Computed values

r²SCAN+D4, harmonic run on rhombohedral ZrCl3 in R-3c, No. 167 finished: lowest optical phonon at Γ (negative if imaginary) by r2SCAN = -287 cm⁻¹, highest phonon at Γ without the LO shift by r2SCAN = 324 cm⁻¹, lowest phonon among the waves that double the cell (negative if imaginary) by r2SCAN = -285 cm⁻¹, most imaginary phonon (negative, or 0 if there is none) by r2SCAN = -287 cm⁻¹, top of the phonon spectrum by r2SCAN = 352 cm⁻¹